First-principles data

At the WC level, AlCuSTe (Cc) (remark: doubtful) shows a mean electron effective mass of 0.16 electron masses.
According to r²SCAN, V substituting for Sn in SnGeSi2O8 (P2) (1 in 4) has a computed gap between filled and empty levels of 0.978 eV.
At the GGA-PBEsol level, a thin film exposing the (110) face of Pd8Cu intermetallic (t_film ≈ 12 Å, surface ∥ parent {100}_cubic, outermost Pd → Au) shows a work function of 5.30 eV.
According to SOGGA, BaPtNiAl5 intermetallic (Imm2) has a density of states within about 0.2 eV of the Fermi level of 0.326 states/eV per atom.
According to MS-B86bl, Pd3B2 (R-3c) has a volume of 11.9 Å³ per atom.
At the BEEF-vdW level, Al replacing Pt in Sc3Ru2Pt intermetallic (P-3m1) (1/6 substitution) shows a density of states within about 0.4 eV of the Fermi level of 0.423 states/eV per atom.
At the GGA-PBEsol level, a neutral Te-on-Sn antisite (next to 2 Sb, 2 Se and 2 Te) in Sn4Sb2TeSe (Fmm2) (32-atom cell) shows a density of states within about 0.4 eV of the Fermi level of 0.432 states/eV per atom.
According to HISS, the (100) surface of RbCuO2 (Cmcm) (9.7 Å film) has a computed smallest direct gap of 3.742 eV.
At the GGA-PBEsol level, SrCaCdP2 (strontium calcium cadmium phosphide) (Cmc2_1) shows a volume of 24.2 Å³ per atom.
At the SCAN+rVV10 level, the (100) surface of MgNiP (magnesium nickel phosphide) (P4/nmm) (11.3 Å thick) (remark: doubtful: it includes the strain energy of another functional's geometry) shows a surface energy of 1.33 J/m².
According to SCAN, SrRbCl2Br (100) (P4/mbm) (11.4 Å thick) has a computed band gap of 5.02 eV.
According to GGA-PBEsol, the (10-10) surface of NiGaF6 (R-3) (5.6 Å film) has an electron affinity of 8.26 eV.